DFT results

The complex formed by N on a lattice site and O at an interstitial site in Si (charge 0, spin 1/2, about C1 symmetry, nucleus: Si with 3 Si at 2.32 to 2.33 Å, with the most spin) was studied in DD-PBE0 on HSE06 geometries (remark: the isotropic part lacks core polarization), where its isotropic ²⁹Si hyperfine coupling a equals -204 MHz and its axial ²⁹Si hyperfine coupling b (A∥ = a + 2b) equals -58.2 MHz.
Within HSE06, the complex formed by Si-site B and N-site O in β-Si3N4 (charge -1, spin 1/2, on the N site with 3 Si at a mean 1.74 Å, about C1 symmetry, nucleus: Si with 4 N at 1.71 to 1.74 Å, 4.56 Å from the atom with the most spin) (remark: this charge is never the stable one; the isotropic part lacks core polarization) is found to have an isotropic ²⁹Si hyperfine coupling a of -44.2 MHz and an axial ²⁹Si hyperfine coupling b (A∥ = a + 2b) of -2.30 MHz.
Within PBEsol on HSE06 geometries, N on O's site next to interstitial Cu in alpha-quartz SiO2 (space group P3221) (charge +1, spin 1/2, about C1 symmetry, nucleus: Si with 3 O at 1.60 to 1.64 Å and 1 N at 1.68 Å, 2.77 Å from the atom with the most spin, mean of 2 alike) (remark: the isotropic part lacks core polarization) is found to have an isotropic ²⁹Si hyperfine coupling a of 13.9 MHz and an axial ²⁹Si hyperfine coupling b (A∥ = a + 2b) of -0.63 MHz.
Interstitial C next to interstitial F in 4H-SiC (space group P63mc) (4H polytype, charge -2, spin 1/2, about Cs symmetry, nucleus: Si with 4 C at 1.84 to 1.89 Å, 4.39 Å from the atom with the most spin, mean of 2 alike) was studied in PBEsol on HSE06 geometries (remark: the isotropic part lacks core polarization), where its isotropic ²⁹Si hyperfine coupling a equals -25.3 MHz and its axial ²⁹Si hyperfine coupling b (A∥ = a + 2b) equals -2.18 MHz.